First-principles data

compound, symmetry, system, method, remark, result, measured
ZrPCl, "P3m1, #156", "O substituting for Cl (O_Cl), doped at 1 in 9, biaxially strained by +2.4% in the (0001) plane", PBE+D3(BJ), doubtful, net spin moment of the cell 0.991 μB, -
Al2In4P3As3, "Cm, #8", -, PET-OMat-S+D3(BJ) (machine-learned potential), -, formation energy -0.26 eV/atom, -
alpha-PbF2(010) surface, "Pnma, #62", film 7.8 angstroms in thickness, PBE, -, mean distance to the nearest neighbour 2.359 Å; distance between the film's outermost nuclei 6.383 Å; shortest distance between two atoms 2.297 Å, -
hexagonal VSi2(0001) surface, -, film 12.6 angstroms in thickness, PBEsol, -, work function 4.19 eV, VSi2 (P6222): work function = 3.2 eV (298 K)
PbRb2O3, "Cmc21, #36", "Sn substituting for Pb (Sn_Pb), substituted fraction x = 1/6", PBE, -, substitution energy -2.16 eV, -
V2ZnO6, "C2, #5", "neutral vanadium-on-Zn antisite, 36-atom supercell, referenced to the pure elements", PBEsol, -, formation energy -1.88 eV, -
GaInAl2Se4, -, "neutral Al vacancy (V_Al) (next to 1 In and 3 Se) in a sheet, periodic cell with 32 atoms", PBE, "doubtful: the moment doesn't fit the electron count, so bands are partly filled on this k-mesh", net spin moment of the cell 0.587 μB; largest spin moment on one atom 0.024 μB, -
orthorhombic MgSiN2, -, "neutral N vacancy (V_N) (site 2 of 2), periodic cell with 32 atoms", PBE, -, net spin moment of the cell 0.999 μB; largest spin moment on one atom 0.139 μB, -
TiZrO4(100) surface, "Pmma, #51", film 7.8 angstroms in thickness, r2SCAN+D3(BJ), -, electron affinity 4.11 eV, -
TiO2, "Pnma, #62", -, WC, -, theoretical smallest direct gap 3.083 eV, "TiO2 (anatase, I41/amd): smallest direct gap = 3.5 eV"
rock-salt SrS, -, "Se substituting for S (Se_S), substituted fraction x = 1/27", r2SCAN, -, substitution energy 0.28 eV, -
AgTlSe, Pnma, "(010) surface, 9.4 Å film", PBE, -, ionization energy 4.83 eV, -
ScTaO4, Cmmm, "(100) surface, 10.1 Å film", PBE, -, mean distance to the nearest neighbour 1.950 Å; distance between the film's outermost nuclei 9.453 Å; shortest distance between two atoms 1.848 Å, -
B1 ScN, -, "neutral Sc vacancy (V_Sc), periodic cell with 54 atoms", optB88-vdW, doubtful, net spin moment of the cell 0.001 μB; largest spin moment on one atom 0.000 μB, -
Al3PAsSb, "P3m1, #156", -, PBEsol+D3(BJ), doubtful: it includes the strain energy of another functional's geometry, formation energy -0.25 eV/atom, -
Al2PdPt, "P4/mmm, #123", -, PBEsol, -, volume 14.2 Å³/atom, -
CuCoSi2, "Pmn21, #31", -, SevenNet-0 (machine-learned potential), doubtful: it relaxed to a cell whose proportions differ from the given one's by over 8%, volume 12.6 Å³/atom, -
ferroelectric LiNbO3, R3c, "(11-20) surface, 7.6 Å film", PBEsol, -, ionization energy 7.01 eV, -
Hg4Zn4S4Te3Se, "P3m1, #156", -, MACE-MPA-0 (machine-learned potential), -, shear modulus (Hill average) 16.84 GPa; Young's modulus (Hill average) 45.04 GPa; elastic constant C11 67.06 GPa; elastic constant C12 35.33 GPa; elastic constant C13 29.65 GPa; elastic constant C33 94.24 GPa, -
ZrGe, -, "(10-10) film, about 10 Å thick, with Al for the outermost Ge", rev-vdW-DF2, doubtful, density of states within about 0.2 eV of the Fermi level 0.767 states/eV per atom, -
Co2Ta, "R-3m, #166", "neutral Co vacancy (V_Co) (site 2 of 2), (111) biaxial strain ε = +1%, 24-atom cell, Co-rich limit", PBE, doubtful: it includes the strain energy of another functional's geometry, formation energy 2.07 eV, -
SiSn, "R3m, #160", -, PBE, -, density of states within about 0.4 eV of the Fermi level 0.119 states/eV per atom, -
ZrHfS4, "C2/m, #12", "nanosheet, N = 3 layers", PBE+D3(BJ), -, cleavage energy 0.42 J/m2, -
Zn2HgMg2Te5(11-20) surface, "R3m, #160", film 6.8 angstroms in thickness, PBE, -, ionization energy 5.34 eV, -